DD-RSH-CAM run on cuprous oxide in Pn-3m, interstitial Mn atom (Mn(i)) (remark: this charge state isn't settled) finished: nearest-neighbour Mn–O distance, charge state +3 = 1.95 Å, nearest-neighbour Mn–O distance, charge state +2 = 2.12 Å